Relaxed structures from a DFT study of these cases:
- N on Si's site with added H near the interface of Si4O5N2 on Si(001)
- N on Si's site near the interface of Si4O5N2 on Si(001)

They can include metastable forms and reference structures, such as a clean host or a free molecule. Learned potentials proposed many of the starting structures, and made any amorphous part.

A periodic cell (H7N23O54Si153, charge +2), relaxed in r2SCAN:
237
Lattice="11.5491 0 0 0 11.5491 0 -0.5436 -0.5228 28.8671" pbc="T T T"
O 10.913 7.268 0.171
O 0.403 11.313 0.31
O 3.313 11.299 0.344
Si 10.31 11.392 0.495
Si 2.2 3.529 0.642
Si 9.302 3.82 0.586
O 5.154 5.999 0.596
Si 4.58 7.513 0.648
Si 4.959 11.226 0.617
Si 5.199 3.255 0.819
Si 9.467 7.423 0.996
Si 2.276 7.563 1.001
Si 1.852 11.316 1.122
Si 9.573 1.751 1.852
O 5.545 8.041 1.856
Si 5.472 5.208 2.033
Si 1.792 5.502 2.014
Si 9.553 9.552 1.966
Si 5.497 1.429 2.136
Si 1.842 1.798 2.237
Si 9.374 5.499 2.245
Si 5.538 9.636 2.285
Si 1.822 9.385 2.383
Si 7.58 1.663 3.291
Si 11.383 1.796 3.449
Si 11.409 5.536 3.428
Si 7.381 5.58 3.425
Si 7.617 9.621 3.393
Si 3.646 5.536 3.494
Si 11.341 9.427 3.513
Si 3.705 1.671 3.625
Si 3.692 9.54 3.738
Si 7.515 3.617 4.726
Si 7.494 7.588 4.714
Si 11.353 7.476 4.819
Si 11.389 11.382 4.838
Si 3.699 3.654 4.89
Si 11.368 3.681 4.864
Si 3.697 7.486 4.869
Si 7.566 11.421 4.859
Si 3.643 11.408 5.072
Si 9.404 7.519 6.141
Si 1.758 3.592 6.212
Si 5.641 3.581 6.179
Si 9.413 3.687 6.181
Si 1.744 7.51 6.184
Si 5.625 7.527 6.188
Si 9.477 11.419 6.207
Si 1.711 11.334 6.326
Si 5.626 11.329 6.282
Si 1.686 5.594 7.536
Si 5.689 5.576 7.502
Si 9.441 9.462 7.515
Si 1.713 1.724 7.626
Si 5.63 1.711 7.598
Si 9.451 1.777 7.578
Si 9.411 5.628 7.554
Si 1.756 9.366 7.663
Si 5.572 9.377 7.668
Si 3.686 5.179 8.605
Si 3.678 1.65 8.892
Si 11.345 5.626 8.946
Si 7.545 9.487 8.921
Si 11.342 9.49 8.913
Si 7.537 1.748 8.952
Si 11.355 1.772 8.97
Si 7.523 5.619 8.968
Si 3.654 9.353 9.148
H 3.679 7.101 9.993
Si -0.18 -0.156 10.328
Si 7.519 -0.16 10.333
Si 3.675 3.568 10.267
Si -0.184 3.694 10.299
Si 7.516 3.674 10.279
Si -0.098 7.608 10.265
Si 7.45 7.596 10.278
Si 3.655 11.36 10.351
N 3.662 7.975 10.547
Si 1.76 3.689 11.631
Si 5.592 3.703 11.621
Si 9.429 3.657 11.625
Si 9.463 7.616 11.62
Si 1.944 7.708 11.596
Si 5.381 7.758 11.572
Si 1.748 -0.114 11.716
Si 5.573 -0.118 11.692
Si 9.45 -0.142 11.693
Si 9.469 5.64 12.83
Si 5.442 5.753 12.783
Si 1.837 5.673 12.888
Si 5.553 1.802 13.04
Si 1.74 1.81 13.081
Si 9.434 1.779 13.061
Si 1.829 9.532 13.103
Si 9.444 9.503 13.07
Si 5.577 9.571 13.131
Si 7.467 5.856 13.974
Si -0.18 5.513 14.184
Si 3.689 5.704 14.336
Si -0.193 1.737 14.444
Si 7.476 1.769 14.391
Si -0.156 9.433 14.392
Si 3.666 1.847 14.457
Si 7.55 9.644 14.508
Si 3.706 9.508 14.573
Si 7.287 3.932 15.242
Si -0.124 7.39 15.526
Si 7.512 7.574 15.582
Si -0.182 -0.214 15.804
Si 3.723 -0.055 15.844
Si -0.258 3.67 15.79
Si 3.6 3.838 15.764
Si 3.726 7.509 15.894
Si 7.613 0.016 16.051
Si 9.053 3.909 16.7
Si 5.614 4.482 16.805
Si 9.478 7.107 16.768
Si 1.673 6.91 16.945
Si 1.733 0.201 17.044
H 1.697 1.7 17.031
Si 5.774 6.832 16.96
Si 1.688 4.404 17.076
Si 5.578 -0.018 17.319
N 9.286 5.454 17.398
Si 9.678 -0.018 17.481
O 8.289 2.78 17.694
O 1.353 7.882 18.23
O 5.369 10.13 18.204
O 6.061 3.979 18.333
N 5.647 1.376 18.411
N 9.761 7.657 18.398
O 9.458 10.252 18.449
O 10.241 1.144 18.523
O 1.963 3.718 18.542
O 6.292 6.998 18.504
Si 6.914 2.614 18.58
Si 9.702 6.028 18.942
Si 1.848 -0.036 19.383
O 11.14 5.474 19.444
Si 9.378 8.955 19.42
O 3.415 8.687 19.543
N 3.567 -0.081 19.602
Si 4.431 9.958 19.552
Si 1.808 8.397 19.695
Si 4.542 1.349 19.786
Si 7.139 7.072 19.894
Si 10.868 1.339 20.037
N 1.046 1.501 19.953
Si 1.92 3.054 20.034
N 7.796 8.675 20.017
O 7.449 2.306 20.064
N 8.489 5.935 20.116
N 1.192 10.011 20.069
N 3.484 2.544 20.567
O 1.361 7.119 20.674
O 10.374 9.037 20.749
O 7.564 -0.299 20.803
Si 0.446 5.721 20.814
O 5.41 9.72 20.813
O 10.598 0.005 20.898
O 10.158 2.523 20.892
H 6.137 6.835 20.932
O 1.324 4.313 20.965
Si 7.014 9.752 21.079
Si 7.067 1.196 21.214
Si -0.109 10.208 21.187
N 5.386 1.194 21.323
Si 9.019 5.656 21.728
N 10.753 5.881 22.026
H 2.928 0.528 22.078
Si 3.898 1.627 22.073
O 8.629 4.167 22.219
Si 9.264 2.686 22.262
O 8.006 1.667 22.439
O 8.102 6.706 22.55
O 7.311 9.276 22.612
O 0.52 10.38 22.68
Si 7.23 7.818 23.322
O 5.645 7.421 23.37
O 3.966 2.044 23.648
O 10.182 2.449 23.561
H 1.245 4.704 23.744
Si 10.964 6.157 23.72
O 10.806 7.739 24.086
Si 1.006 10.891 24.17
H 7.072 4.375 24.334
N 0.86 5.447 24.313
O 3.229 8.084 24.341
O 2.517 -0.069 24.36
O 9.647 5.527 24.453
O 0.058 0.557 24.645
Si 4.708 7.502 24.687
Si 3.587 1.031 24.908
Si 10.482 1.669 24.941
N 7.839 7.741 24.925
N 0.882 9.483 25.133
N 7.112 4.941 25.17
Si 8.387 6.076 25.314
O 4.916 0.259 25.424
O 4.601 6.017 25.377
Si 10.911 8.75 25.355
O 9.794 9.91 25.449
Si 2.197 8.494 25.545
O 9.201 0.92 25.596
N 5.382 8.605 25.827
O 10.979 2.785 25.989
Si 1.35 5.538 25.966
Si 7.064 8.82 26.04
N 7.276 10.542 26.032
O 3.034 1.941 26.131
Si 5.735 5.135 26.164
O 1.806 7.068 26.219
Si 8.901 11.016 26.241
O 2.479 4.462 26.409
Si 5.935 -0.092 26.65
O 10.883 7.911 26.737
O 2.958 9.362 26.669
N 5.102 3.661 26.801
N 8.872 6.141 26.944
Si 3.407 3.273 27.007
N 0.009 5.245 27.021
Si 4.457 9.087 27.171
O 6.496 1.283 27.308
Si -0.398 3.608 27.356
O 6.292 6.016 27.425
Si 10.461 6.501 27.425
O 7.457 8.369 27.561
O 9.226 11.026 27.844
Si 6.086 2.738 27.922
Si 7.625 6.78 27.939
N 5.103 10.526 27.884
O 0.722 2.807 28.2
O 4.389 7.884 28.237
O 9.907 3.583 28.365
O 7.437 3.419 28.502
H 1.202 7.296 28.522
N 3.194 2.959 28.732

A periodic cell (H7N23O54Si153), relaxed in r2SCAN:
237
Lattice="11.5491 0 0 0 11.5491 0 -0.5436 -0.5228 28.8671" pbc="T T T"
O 10.91 7.273 0.168
O 0.397 11.297 0.302
O 3.305 11.277 0.333
Si 10.303 11.375 0.503
Si 9.303 3.804 0.596
O 5.152 5.99 0.599
Si 4.948 11.217 0.635
Si 2.196 3.522 0.662
Si 4.574 7.501 0.658
Si 5.194 3.251 0.838
Si 9.467 7.415 1.014
Si 2.274 7.548 1.026
Si 1.845 11.305 1.127
Si 9.562 1.723 1.827
O 5.562 8.038 1.839
Si 5.47 5.203 2.048
Si 1.793 5.487 2.035
Si 9.552 9.541 1.98
Si 5.484 1.418 2.143
Si 1.834 1.78 2.238
Si 9.377 5.487 2.247
Si 5.537 9.626 2.298
Si 1.819 9.381 2.393
Si 7.582 1.65 3.282
Si 11.355 1.78 3.433
Si 11.405 5.515 3.446
Si 7.386 5.562 3.436
Si 7.614 9.604 3.412
Si 3.648 5.519 3.519
Si 11.341 9.402 3.532
Si 3.694 1.671 3.639
Si 3.691 9.517 3.752
Si 7.507 3.588 4.727
Si 7.485 7.57 4.734
Si 11.366 7.456 4.841
Si 11.39 11.369 4.838
Si 3.698 3.633 4.914
Si 11.362 3.638 4.85
Si 3.697 7.47 4.896
Si 7.561 11.414 4.866
Si 3.643 11.394 5.072
Si 9.406 7.503 6.149
Si 1.726 3.6 6.206
Si 5.658 3.593 6.19
Si 9.411 3.68 6.177
Si 1.746 7.464 6.226
Si 5.628 7.488 6.225
Si 9.477 11.415 6.212
Si 1.712 11.323 6.335
Si 5.621 11.324 6.295
Si 1.759 5.519 7.548
Si 5.633 5.523 7.528
Si 9.444 9.454 7.52
Si 1.723 1.722 7.615
Si 5.624 1.711 7.598
Si 9.453 1.776 7.583
Si 9.418 5.619 7.568
Si 1.777 9.349 7.672
Si 5.561 9.366 7.676
Si 3.696 5.505 8.837
Si 3.678 1.688 8.913
Si -0.162 5.631 8.916
Si 7.5 5.629 8.944
Si 7.541 9.488 8.922
Si 11.353 9.487 8.913
Si 7.531 1.758 8.951
Si 11.368 1.78 8.965
Si 3.66 9.361 9.188
H 3.687 7.111 10.002
Si 3.682 3.624 10.205
Si -0.174 -0.15 10.322
Si 3.659 -0.167 10.34
Si 7.519 -0.152 10.33
Si -0.168 3.71 10.294
Si 7.512 3.692 10.277
Si -0.075 7.603 10.266
Si 7.435 7.596 10.281
N 3.67 8.043 10.61
Si 1.797 3.704 11.609
Si 5.568 3.717 11.601
Si 9.436 3.665 11.607
Si 9.468 7.621 11.605
Si 1.976 7.739 11.591
Si 5.356 7.796 11.568
Si 1.756 -0.098 11.711
Si 5.569 -0.098 11.688
Si 9.454 -0.135 11.686
Si 9.473 5.645 12.821
Si 5.449 5.774 12.76
Si 1.846 5.693 12.865
Si 5.562 1.825 13.026
Si 1.743 1.831 13.067
Si 9.439 1.791 13.051
Si 1.828 9.547 13.1
Si 9.448 9.508 13.061
Si 5.58 9.59 13.125
Si 7.466 5.858 13.959
Si -0.168 5.528 14.166
Si 3.697 5.715 14.318
Si -0.187 1.753 14.433
Si 7.479 1.781 14.381
Si 3.671 1.859 14.442
Si -0.154 9.45 14.389
Si 7.552 9.653 14.5
Si 3.708 9.525 14.566
Si 7.297 3.941 15.239
Si -0.12 7.402 15.517
Si 7.517 7.58 15.569
Si -0.186 -0.197 15.8
Si 3.728 -0.04 15.838
Si -0.254 3.686 15.778
Si 3.606 3.849 15.752
Si 3.731 7.52 15.881
Si 7.616 0.026 16.043
Si 9.058 3.92 16.692
Si 5.619 4.49 16.796
Si 9.482 7.117 16.756
Si 5.777 6.839 16.946
Si 1.681 6.917 16.93
Si 1.734 0.215 17.033
H 1.699 1.713 17.048
Si 1.694 4.412 17.062
Si 5.581 -0.007 17.308
N 9.287 5.465 17.397
Si 9.676 -0.005 17.472
O 8.3 2.797 17.709
O 1.359 7.881 18.23
O 5.373 10.144 18.208
O 6.061 3.988 18.334
N 5.652 1.384 18.414
N 9.763 7.668 18.396
O 10.236 1.151 18.531
O 1.965 3.734 18.543
O 6.293 7.008 18.499
O 9.463 10.268 18.456
Si 6.918 2.627 18.576
Si 9.703 6.039 18.933
Si 1.847 -0.027 19.366
O 11.138 5.483 19.447
Si 9.381 8.966 19.413
O 3.417 8.697 19.55
Si 4.432 9.969 19.548
N 3.566 -0.072 19.606
Si 1.809 8.403 19.688
Si 4.544 1.358 19.78
Si 7.141 7.081 19.883
Si 10.869 1.346 20.036
N 1.046 1.511 19.954
Si 1.921 3.064 20.026
N 7.799 8.684 20.017
O 7.446 2.316 20.067
N 8.492 5.945 20.114
N 1.192 10.018 20.062
N 3.483 2.551 20.568
O 1.361 7.128 20.678
O 10.373 9.046 20.749
O 7.565 -0.293 20.812
Si 0.446 5.729 20.812
O 5.41 9.729 20.813
O 10.604 0.015 20.906
O 10.161 2.526 20.9
H 6.144 6.846 20.927
O 1.325 4.322 20.966
Si 7.014 9.757 21.078
Si 7.064 1.204 21.212
Si -0.105 10.214 21.181
N 5.384 1.2 21.323
Si 9.018 5.663 21.723
N 10.752 5.883 22.026
H 2.924 0.53 22.076
Si 3.894 1.628 22.069
O 8.629 4.173 22.218
Si 9.261 2.691 22.266
O 8 1.675 22.44
O 8.099 6.709 22.549
O 7.305 9.276 22.611
O 0.526 10.379 22.676
Si 7.226 7.818 23.324
O 5.641 7.42 23.372
O 3.965 2.042 23.647
O 10.171 2.451 23.57
H 1.236 4.697 23.746
Si 10.961 6.155 23.722
O 10.806 7.738 24.079
Si 1.003 10.891 24.168
H 7.07 4.374 24.334
N 0.855 5.443 24.314
O 3.227 8.076 24.339
O 2.513 -0.065 24.359
O 9.641 5.53 24.452
O 0.052 0.557 24.637
Si 4.707 7.495 24.693
Si 3.586 1.033 24.914
Si 10.477 1.666 24.949
N 7.834 7.74 24.925
N 0.88 9.481 25.128
N 7.109 4.939 25.172
Si 8.382 6.076 25.32
O 4.91 0.254 25.428
O 4.601 6.008 25.375
Si 10.907 8.749 25.351
O 9.788 9.908 25.43
Si 2.195 8.491 25.543
O 9.199 0.911 25.601
N 5.375 8.598 25.832
O 10.981 2.78 25.993
Si 1.345 5.533 25.971
Si 7.056 8.815 26.047
N 7.268 10.537 26.031
O 3.03 1.945 26.129
Si 5.733 5.126 26.173
O 1.8 7.065 26.212
Si 8.896 11.003 26.245
O 2.478 4.46 26.408
Si 5.926 -0.101 26.663
O 10.879 7.907 26.727
O 2.957 9.363 26.658
N 5.099 3.655 26.806
N 8.869 6.142 26.945
Si 3.403 3.272 27.024
N 0.002 5.242 27.017
Si 4.448 9.078 27.182
O 6.485 1.278 27.31
Si -0.4 3.604 27.367
O 6.293 6.015 27.424
Si 10.458 6.5 27.431
O 7.453 8.363 27.563
O 9.23 10.988 27.836
Si 6.08 2.731 27.942
N 5.097 10.514 27.89
Si 7.626 6.775 27.956
O 0.727 2.811 28.201
O 4.364 7.86 28.225
O 9.898 3.58 28.358
O 7.44 3.41 28.496
H 1.211 7.272 28.538
N 3.191 2.955 28.737

A periodic cell (H7N23O54Si153, charge +1, net moment 1 μB), relaxed in HSE06:
237
Lattice="11.5491 0 0 0 11.5491 0 -0.5436 -0.5228 28.8671" pbc="T T T"
O 10.914 7.26 0.166
O 0.392 11.308 0.331
O 3.302 11.282 0.354
Si 10.301 11.382 0.52
Si 9.304 3.798 0.596
O 5.154 6.001 0.62
Si 4.943 11.218 0.633
Si 2.197 3.531 0.664
Si 4.576 7.51 0.679
Si 5.181 3.26 0.834
Si 9.474 7.415 1.001
Si 2.276 7.55 1.042
Si 1.844 11.312 1.14
Si 9.57 1.732 1.85
O 5.549 8.041 1.873
Si 1.798 5.489 2.047
Si 9.558 9.54 1.981
Si 5.481 1.426 2.141
Si 5.468 5.207 2.055
Si 1.841 1.79 2.245
Si 9.381 5.49 2.243
Si 5.534 9.634 2.304
Si 1.818 9.385 2.401
Si 7.578 1.653 3.285
Si 11.367 1.788 3.446
Si 11.406 5.521 3.447
Si 7.39 5.566 3.435
Si 7.619 9.61 3.406
Si 3.649 5.527 3.525
Si 11.34 9.411 3.536
Si 3.7 1.676 3.643
Si 3.69 9.532 3.756
Si 7.515 3.595 4.726
Si 7.494 7.577 4.725
Si 11.361 7.463 4.838
Si 11.391 11.376 4.841
Si 3.703 3.642 4.915
Si 11.363 3.652 4.859
Si 3.699 7.479 4.889
Si 7.564 11.417 4.864
Si 3.643 11.405 5.078
Si 9.406 7.51 6.15
Si 1.736 3.599 6.21
Si 5.661 3.585 6.187
Si 9.413 3.68 6.182
Si 1.748 7.491 6.21
Si 5.631 7.512 6.208
Si 9.478 11.419 6.21
Si 1.711 11.334 6.334
Si 5.625 11.33 6.29
Si 5.694 5.546 7.502
Si 1.706 5.552 7.531
Si 9.443 9.46 7.516
Si 1.719 1.726 7.623
Si 5.634 1.71 7.602
Si 9.454 1.775 7.583
Si 9.419 5.623 7.562
Si 1.765 9.362 7.667
Si 5.572 9.374 7.672
Si 3.702 5.29 8.694
Si 3.681 1.664 8.903
Si 11.367 5.631 8.936
Si 7.546 9.492 8.923
Si 11.347 9.494 8.913
Si 7.538 1.752 8.954
Si 11.363 1.777 8.969
Si 7.521 5.627 8.962
Si 3.657 9.359 9.166
H 3.684 7.114 10.005
Si -0.176 -0.151 10.325
Si 7.524 -0.155 10.334
Si 3.685 3.569 10.258
Si -0.174 3.702 10.297
Si 7.521 3.682 10.277
Si -0.089 7.61 10.263
Si 7.448 7.6 10.279
Si 3.659 -0.179 10.351
N 3.665 7.996 10.565
Si 1.778 3.698 11.622
Si 5.591 3.707 11.614
Si 9.437 3.662 11.615
Si 9.468 7.625 11.615
Si 1.962 7.728 11.589
Si 5.369 7.775 11.565
Si 1.751 -0.1 11.713
Si 5.575 -0.105 11.689
Si 9.455 -0.135 11.691
Si 9.475 5.645 12.82
Si 5.447 5.76 12.766
Si 1.846 5.686 12.873
Si 5.563 1.813 13.035
Si 1.743 1.824 13.075
Si 9.441 1.789 13.055
Si 1.833 9.546 13.101
Si 9.447 9.509 13.066
Si 5.577 9.583 13.125
Si 7.468 5.862 13.953
Si -0.17 5.528 14.17
Si 3.698 5.71 14.32
Si -0.188 1.752 14.436
Si 7.482 1.777 14.383
Si 3.671 1.855 14.445
Si -0.153 9.443 14.388
Si 7.551 9.65 14.501
Si 3.709 9.517 14.568
Si 7.296 3.943 15.229
Si -0.119 7.398 15.521
Si 7.518 7.573 15.564
Si 3.605 3.846 15.748
Si -0.182 -0.198 15.795
Si 3.723 -0.045 15.834
Si -0.255 3.688 15.775
Si 3.738 7.51 15.878
Si 7.611 0.026 16.043
Si 9.054 3.922 16.689
Si 5.619 4.489 16.785
Si 9.479 7.107 16.755
Si 5.784 6.835 16.947
Si 1.688 6.91 16.926
Si 1.733 0.227 17.028
H 1.698 1.726 17.006
Si 1.694 4.41 17.057
Si 5.572 -0.003 17.31
N 9.29 5.461 17.398
Si 9.677 -0.007 17.469
O 8.285 2.789 17.68
O 1.384 7.874 18.221
O 5.365 10.15 18.201
O 6.057 3.981 18.314
N 5.64 1.389 18.401
N 9.749 7.668 18.385
O 9.457 10.26 18.432
O 10.237 1.144 18.526
O 1.962 3.731 18.531
O 6.306 7.009 18.49
Si 6.911 2.621 18.562
Si 9.7 6.045 18.937
Si 1.848 -0.02 19.363
O 11.134 5.498 19.448
Si 9.379 8.969 19.405
O 3.423 8.704 19.547
Si 4.432 9.978 19.546
N 3.565 -0.065 19.593
Si 1.819 8.404 19.682
Si 4.539 1.365 19.773
N 1.046 1.515 19.939
Si 7.146 7.091 19.882
Si 10.871 1.34 20.032
O 7.446 2.305 20.044
Si 1.918 3.069 20.019
N 7.801 8.694 20.014
N 1.2 10.02 20.047
N 8.493 5.956 20.117
N 3.477 2.552 20.559
O 1.365 7.134 20.668
O 10.384 9.049 20.724
O 7.561 -0.289 20.825
Si 0.446 5.74 20.809
O 5.412 9.739 20.804
O 10.618 0.006 20.893
O 10.161 2.507 20.905
O 1.322 4.33 20.95
H 6.139 6.858 20.919
Si 7.012 9.761 21.08
Si 7.06 1.21 21.203
Si -0.093 10.209 21.171
N 5.38 1.212 21.306
Si 9.022 5.67 21.726
N 10.756 5.901 22.025
H 2.929 0.527 22.065
Si 3.893 1.631 22.061
O 8.65 4.176 22.206
Si 9.26 2.688 22.266
O 7.985 1.693 22.43
O 8.088 6.706 22.548
O 7.295 9.268 22.607
O 0.536 10.369 22.664
Si 7.216 7.814 23.321
O 5.633 7.42 23.375
O 3.969 2.035 23.638
O 10.153 2.436 23.579
H 1.247 4.722 23.731
Si 10.957 6.163 23.723
O 10.8 7.74 24.095
Si 1.004 10.884 24.159
H 7.074 4.367 24.348
N 0.845 5.442 24.314
O 3.228 8.068 24.35
O 2.506 -0.056 24.351
O 9.633 5.537 24.44
O 0.04 0.538 24.622
Si 4.708 7.492 24.7
Si 3.587 1.032 24.905
N 7.821 7.74 24.923
Si 10.475 1.65 24.951
N 0.884 9.477 25.125
N 7.113 4.939 25.178
Si 8.38 6.082 25.313
O 4.903 0.244 25.426
O 4.612 6.009 25.384
Si 10.913 8.746 25.365
Si 2.194 8.479 25.548
O 9.787 9.894 25.472
O 9.205 0.897 25.618
N 5.372 8.597 25.841
O 10.991 2.755 25.998
Si 1.34 5.525 25.967
Si 7.052 8.815 26.048
N 7.265 10.536 26.046
O 3.046 1.949 26.123
Si 5.742 5.129 26.178
O 1.798 7.054 26.214
Si 8.895 10.998 26.268
O 2.474 4.455 26.402
Si 5.915 -0.104 26.661
O 10.9 7.899 26.738
O 2.951 9.341 26.673
N 5.102 3.662 26.815
N 8.876 6.152 26.936
Si 3.405 3.276 27.016
N -0.003 5.229 27.013
Si 4.445 9.073 27.19
O 6.461 1.275 27.314
Si -0.407 3.592 27.362
O 6.304 6.008 27.434
Si 10.463 6.494 27.427
O 7.452 8.361 27.562
Si 6.071 2.728 27.943
Si 7.635 6.778 27.944
N 5.087 10.514 27.894
O 9.218 10.996 27.863
O 0.707 2.818 28.227
O 9.88 3.565 28.342
O 4.373 7.878 28.259
O 7.426 3.384 28.53
H 1.213 7.259 28.553
N 3.184 2.965 28.734

A periodic cell (H7N23O54Si153), relaxed in HSE06:
237
Lattice="11.5491 0 0 0 11.5491 0 -0.5436 -0.5228 28.8671" pbc="T T T"
O 10.946 7.275 0.157
O 0.432 11.356 0.327
O 3.333 11.323 0.354
Si 10.342 11.421 0.54
Si 9.341 3.818 0.582
O 5.175 6.03 0.619
Si 4.973 11.252 0.641
Si 2.216 3.564 0.673
Si 4.603 7.54 0.685
Si 5.193 3.283 0.838
Si 9.514 7.444 1.008
Si 2.305 7.582 1.049
Si 1.879 11.353 1.147
Si 9.636 1.788 1.879
O 5.592 8.076 1.862
Si 9.607 9.578 1.981
Si 5.498 5.231 2.052
Si 1.837 5.52 2.055
Si 5.514 1.46 2.157
Si 9.433 5.504 2.228
Si 1.885 1.829 2.257
Si 5.574 9.667 2.301
Si 1.856 9.423 2.401
Si 7.626 1.72 3.281
Si 7.439 5.586 3.413
Si 7.665 9.655 3.391
Si 11.441 1.851 3.495
Si 11.449 5.546 3.451
Si 3.689 5.56 3.531
Si 11.385 9.455 3.544
Si 3.732 1.724 3.665
Si 3.73 9.567 3.755
Si 7.565 7.603 4.678
Si 7.635 -0.07 4.832
Si 7.546 3.646 4.752
Si 11.402 7.491 4.821
Si -0.084 3.722 4.926
Si 3.741 3.692 4.946
Si 3.748 7.514 4.888
Si 11.456 11.417 4.86
Si 3.684 11.44 5.079
Si 9.455 7.526 6.135
Si 9.531 -0.11 6.207
Si 5.686 3.667 6.232
Si 9.469 3.692 6.174
Si 1.777 7.53 6.192
Si 5.722 7.556 6.151
Si 5.703 11.433 6.229
Si 1.837 3.731 6.339
Si 1.768 11.372 6.367
Si 5.732 5.644 7.527
Si 9.493 5.622 7.534
Si 5.709 9.471 7.522
Si 9.522 9.472 7.506
Si 1.763 1.777 7.647
Si 5.642 1.765 7.611
Si 9.484 1.788 7.583
Si 1.862 5.726 7.69
Si 1.845 9.364 7.663
Si 7.557 1.754 8.946
Si 7.605 5.622 8.925
Si -0.137 9.466 8.93
Si 7.611 9.486 8.888
Si -0.163 1.778 8.975
Si 3.699 1.75 8.956
Si -0.149 5.651 8.951
Si 3.895 5.96 8.988
Si 3.872 9.168 8.967
N 4.282 7.581 9.774
Si 7.524 7.572 10.236
Si -0.167 -0.169 10.32
Si 7.53 -0.171 10.309
Si -0.168 3.704 10.299
Si 7.524 3.683 10.265
Si 3.707 3.805 10.253
Si 11.278 7.588 10.307
Si 3.68 11.248 10.276
H 2.699 7.539 11.055
Si 5.397 7.595 11.217
Si 5.56 -0.171 11.647
Si 1.775 3.688 11.631
Si 5.594 3.671 11.621
Si 9.429 3.65 11.609
Si 9.38 7.612 11.646
Si 1.767 -0.202 11.687
Si 9.447 -0.155 11.679
Si 1.468 7.552 11.864
Si 5.388 5.744 12.697
Si 9.396 5.615 12.841
Si 5.481 9.423 12.945
Si 5.541 1.746 13
Si 1.742 1.756 13.026
Si 9.416 1.767 13.043
Si 1.62 5.547 13.042
Si 9.373 9.501 13.076
Si 1.678 9.495 13.158
Si 7.372 5.828 13.944
Si 11.211 5.418 14.297
Si 3.625 5.678 14.272
Si -0.206 1.721 14.414
Si 7.446 1.741 14.366
Si 3.651 1.806 14.418
Si 7.427 9.588 14.433
Si 3.655 9.435 14.485
Si -0.267 9.45 14.454
Si 7.244 3.906 15.222
Si -0.188 7.368 15.535
Si 7.463 7.539 15.552
Si 3.569 3.81 15.713
Si -0.247 -0.194 15.823
Si 3.698 -0.121 15.779
Si 11.213 3.599 15.842
Si 3.694 7.462 15.847
Si 7.547 -0.03 16.009
Si 8.991 3.877 16.703
Si 5.566 4.453 16.778
Si 9.42 7.076 16.76
Si 5.737 6.797 16.94
Si 1.643 6.873 16.902
Si 1.715 0.177 16.997
H 1.729 1.678 16.994
Si 1.654 4.366 17.038
Si 5.522 -0.045 17.29
N 9.23 5.425 17.406
Si 9.617 -0.023 17.476
O 8.214 2.744 17.684
O 1.361 7.834 18.211
O 5.319 10.117 18.2
O 5.987 3.944 18.315
N 5.589 1.344 18.397
N 9.7 7.634 18.395
O 9.426 10.233 18.437
O 1.947 3.708 18.522
O 6.263 6.978 18.491
O 10.156 1.121 18.555
Si 6.843 2.587 18.56
Si 9.651 6.011 18.937
Si 1.808 -0.052 19.335
O 11.087 5.463 19.449
Si 9.345 8.942 19.407
Si 4.393 9.947 19.547
N 3.52 -0.1 19.601
O 3.389 8.67 19.56
Si 1.783 8.372 19.667
Si 4.495 1.325 19.77
N 1.003 1.487 19.918
Si 7.106 7.069 19.878
Si 10.828 1.316 20.037
O 7.38 2.297 20.05
Si 1.882 3.04 20.002
N 7.764 8.672 20.016
N 1.157 9.988 20.025
N 8.451 5.932 20.128
N 3.438 2.523 20.554
O 1.329 7.105 20.659
O 10.348 9.029 20.732
O 7.525 -0.301 20.819
Si 0.412 5.711 20.798
O 5.378 9.718 20.806
O 10.594 -0.013 20.915
O 10.125 2.487 20.916
O 1.286 4.3 20.939
H 6.107 6.841 20.925
Si 6.98 9.747 21.074
Si 7.016 1.195 21.203
Si -0.117 10.184 21.166
N 5.336 1.178 21.308
Si 8.996 5.658 21.731
N 10.732 5.887 22.024
H 2.878 0.521 22.077
Si 3.853 1.614 22.055
O 8.621 4.166 22.223
Si 9.224 2.674 22.272
O 7.946 1.681 22.43
O 8.08 6.702 22.562
O 7.28 9.269 22.605
O 0.545 10.347 22.651
Si 7.214 7.82 23.326
O 5.633 7.421 23.386
O 3.95 2.035 23.63
O 10.119 2.434 23.585
H 1.267 4.763 23.71
Si 10.952 6.174 23.715
O 10.793 7.755 24.081
Si 1.011 10.879 24.141
N 0.85 5.465 24.303
O 2.51 -0.058 24.362
H 7.076 4.39 24.356
O 3.239 8.085 24.356
O 9.639 5.549 24.452
O 0.04 0.536 24.581
Si 4.716 7.512 24.714
Si 3.591 1.037 24.906
Si 10.491 1.653 24.945
N 7.827 7.758 24.926
N 0.891 9.48 25.119
N 7.119 4.961 25.186
Si 8.387 6.101 25.321
O 4.917 0.259 25.418
O 4.62 6.034 25.409
Si 10.919 8.754 25.358
O 9.799 9.905 25.49
O 9.234 0.912 25.645
Si 2.202 8.492 25.555
N 5.383 8.626 25.843
O 11.056 2.752 25.976
Si 1.352 5.537 25.956
O 3.064 1.957 26.127
Si 7.064 8.837 26.053
N 7.284 10.558 26.053
Si 5.754 5.151 26.195
O 1.817 7.062 26.215
Si 8.914 11.013 26.292
O 2.484 4.46 26.384
Si 5.93 -0.08 26.659
O 10.92 7.901 26.724
O 2.958 9.36 26.676
N 5.115 3.682 26.819
N 8.889 6.173 26.941
Si 3.42 3.291 27.015
N 0.009 5.236 26.998
Si 4.456 9.103 27.195
O 6.477 1.302 27.303
Si -0.385 3.596 27.344
O 6.326 6.028 27.447
Si 10.481 6.501 27.422
O 7.466 8.382 27.564
N 5.101 10.545 27.891
O 9.236 11.02 27.886
Si 6.083 2.746 27.953
Si 7.656 6.802 27.958
O 0.713 2.843 28.245
O 9.867 3.556 28.27
O 4.39 7.902 28.256
O 7.432 3.398 28.555
H 1.246 7.281 28.556
N 3.197 2.99 28.731
